Within AK13, S1 Te2 Zn3 (P3m1, No. 156) (+0.5% uniaxial strain along [1-100]) is found to have an electron effective mass of 0.28 electron masses.

Within rev-vdW-DF2, 4H-SnS2 (P63mc) is found to have an electron effective mass of 0.36 electron masses.